Computed values

C at the Σ5 (210)[001] symmetric tilt grain boundary in fcc Cu, substituting for Cu 1.1 Å from the boundary plane, one solute atom per 0.86 nm² by r²SCAN (remark: this method missed its lab check) → segregation energy with respect to the interstitial solute in bulk Cu (negative if bound) -0.48 eV